DFT results

At the HSE06 level, Zr₂MoPd (P4/mmm, #123) shows a computed VBM–CBM gap of 0.00 eV.
According to HSE06, YCuMnGe2 (I-4m2) has a computed VBM–CBM gap of 0.00 eV.
At the HSE06 level, In₃Al₃PSb₅ (P3m1, #156) (lattice fixed to that of In₃Al₃PAs₅) shows a computed VBM–CBM gap of 0.43 eV.
According to HSE06, Ca₂SSe (R3̄m, #166) (biaxial ε∥ = +1.5%, (0001) plane) has a computed VBM–CBM gap of 3.19 eV.
At the r2SCAN+rVV10 level, Pb4SnS4Se (R3m) shows a computed VBM–CBM gap of 0.32 eV.
According to HSE06, GaPOTeSe2 (P1) has a computed VBM–CBM gap of 2.32 eV.
According to HSE06, Mg₂Cd₂Se₂TeS (P1, #1) has a computed VBM–CBM gap of 2.43 eV.
At the BLYP level, NbNiAl₂ (Pmmn, #59) shows a computed VBM–CBM gap of 0.00 eV.